crystal & case & method & remark & harmonic wavenumber [cm-1] \\
\hline
hydroxylated (101) face of α-cristobalite SiO₂ with 4.9 OH nm⁻² present as single silanols & band of the bend of OH bonded to Ge (the lower in wavenumber of 2 such; one mode per cell) at the reacting site after the step Ge-O-H* + HfCl4 → Ge-O-HfCl3* + HCl (earlier: GeCl4 binds at O-H and loses Cl as HCl, then H2O replaces the grafted group's Cl with OH, releasing HCl (three times)), supercell cross-section 1.6 nm² & PBEsol & such values missed their lab check in r2SCAN+rVV10; the product may have lower forms & 929 \\